First-principles data

Task: estimate the HISS result for a C adatom dangling bond above a second-layer C, backed by three Si, near the nitrided SiO2/4H-SiC interface on the polar faces (0.5 Å into the amorphous SiO2 from interface 1, the Si face, (0001), of 4H-SiC against nitrided SiO2, total charge 0, reaction: C-H → bare C + H in a nearby bond) (remark: one path at one site in one model; more than one step, with one saddle converged; a lower spin state wasn't relaxed; the same calculation in HSE06 missed its lab check).
Answer: forward barrier 5.76 eV